Calculated properties

When the band of the up-and-down vibration of H bonded to three Ru (the lower in wavenumber of 2 such; one mode per cell) at the reacting site after the step SiH2* → SiH* + H* (earlier: SiH4 dissociates at its bond to H, then the fragment gives H to the face) on Ru(0001) (clean) (1.0 nm² cell) is calculated with DFT (PBEsol) (remark: such values missed their lab check in r2SCAN+rVV10; one H had left the Si atom beforehand, which the equation doesn't show; the product may have lower forms), the harmonic normal-mode frequency is 1155 1/cm. We ran r2SCAN meta-GGA on Sn at the Rh(111)/TiN(111) coincidence interface with Ti-terminated TiN (substituting on the most compressed Rh site, one solute atom per 1.00 nm², matched at 16:13 surface cells, rotated by 13.9°, TiN strained by -0.4% and -0.4%) (remark: not checked against measurements; an idealized interface, with no sites tried inside the TiN) and found that its segregation energy relative to a substitutional site in bulk Rh (negative = favorable segregation) is 0.11 eV.